tetragonal Al5CoNb (space group #123), neutral vacant Al site (12-fold site), periodic cell with 28 atoms / rVV10 / DOS near EF (about ±0.4 eV) 0.444 states/eV per atom
Ga2Al3N5 (space group R3m), neutral N vacancy (site 1 of 5), 40-atom cell, from the pure elements / r²SCAN / energy of formation 4.21 eV
rhombohedral C7Nb3TaTi3 (space group #160), substitutional Cl impurity at the C site (site 5 of 7), 14.3% Cl doping / r²SCAN / a 3.140 Å / unit-cell parameter c 57.90 Å / mean dopant–neighbour distance over the 6 closest atoms 2.837 Å / change in cell volume per atom 9.217 %
orthorhombic Fe2RuSn3 (space group #74) / GGA-PBEsol / atomic volume 18.0 Å³ per atom
orthorhombic InNSc2 (space group #63) / GGA-PBEsol / DOS near EF (about ±0.2 eV) 0.669 states/eV per atom / shear modulus (VRH average) 74.32 GPa / Hill-averaged Young's modulus 181.2 GPa / VRH Poisson's ratio 0.219 / polycrystalline longitudinal sound velocity 6.110 km s⁻¹ / transverse elastic wave velocity in the polycrystal 3.665 km s⁻¹
tetragonal AsCaNNi (space group #129), substitutional Ti impurity at the Ca site, 1-in-8 replacement / v2-sregTM / DOS near EF (about ±0.4 eV) 0.373 states/eV per atom
monoclinic Ca3HfN6Zr2 (100) (space group #12), 14.1 Å thin film / HSE06 / ionisation energy 3.78 eV
Cs4Al4AsTe7 (space group P1), close pair / HSE06 / d_min(As–As) 2.657 Å
LaSbO4 (space group C2/c) / r²SCAN / median of the energy distribution of optical transitions 9.253 eV
tetragonal Al5Cu2 (110) (space group #139), 9.9 Å thin film / HSE06 / calculated VBM–CBM gap 0.00 eV
Ba5Ag2Sn (space group Fmmm), Pb substituting for Ag, 1 in 8 / r²SCAN / DOS near EF (about ±0.4 eV) 0.876 states/eV per atom
Na3BS3 (space group C2/c), As substituting for S (site 2 of 2), 1 in 12 / HSE06 / a 11.92 Å / lattice parameter b 6.677 Å / unit-cell parameter c 8.566 Å / average nearest-neighbor distance at the doped site 1.980 Å / change in cell volume per atom 2.209 %